Calculated properties

transition-state theory on r²SCAN+rVV10 gives the reaction Hf(NMe2)4 → Hf(NMe2)3* + NMe2* (Hf(NMe2)4 = tetrakis(dimethylamido)hafnium) at a full inhibitor layer of butanethiol (bound by BuSH → C4H9S* + ½ H2; 6.1 per nm²), less one molecule per cell, on clean (111) surface of copper (in-plane cell area 1.48 nm², pressure of the gas 10 Pa) (remark: not checked against measurements; a surface atom is drawn up, over an unknown barrier; from a constrained structure, not a true saddle; its electronic state is in doubt; the final products' energy is unknown; with estimated vibrations) a log10(r_net / s⁻¹) per site at 150 °C, competing reactions neglected of -51.6, a log10(r_net / s⁻¹) per site at 250 °C, competing reactions neglected of -42.8 and a log10(r_net / s⁻¹) per site at 350 °C, competing reactions neglected of -36.8.
transition-state theory on HSE06-D3(BJ)//r²SCAN+rVV10 gives the reaction [C5H9O2]* + Ru(tmm)(CO)3 → [C5H9O2]Ru(tmm)(CO)2* + CO (Ru(tmm)(CO)3 = tricarbonyl(trimethylenemethane)ruthenium) at a full inhibitor layer of pivalic acid (bound by tBuCOOH + OH* → C5H9O2* + H2O; 2.8 per nm²) on amorphous SiO2 with 4.1×10¹⁴ OH/cm² (in-plane cell area 1.45 nm², pressure of the gas 10 Pa) (remark: not checked against measurements; an unconfirmed saddle; one patch of a glass that a learned potential made; the slab has a lower form; with estimated vibrations) a log10(r_net / s⁻¹) per site at 150 °C, competing reactions neglected of -20.2, a log10(r_net / s⁻¹) per site at 250 °C, competing reactions neglected of -16.7 and a log10(r_net / s⁻¹) per site at 350 °C, competing reactions neglected of -14.3.